First-principles data

Calculations on the reaction O-H* + HfCp2Me2 → O-Hf(C5H5)2Me* + CH4 (first ligand exchange) on hydroxylated (-111) surface of monoclinic HfO2, bearing 2.3 terminal and 2.3 bridging OH groups per square nanometre (1.31 nm² slab cell) with RPBE//r2SCAN+rVV10 (remark: r2SCAN+rVV10 missed its lab check on barriers) yield a forward reaction barrier from the adsorbed state of 0.61 eV, a transition state energy with respect to the isolated reactants of 1.12 eV, a reverse barrier from the adsorbed products of 2.03 eV and a ΔE‡_overall, largest rise from any state to a subsequent one, desorption step included of 1.12 eV.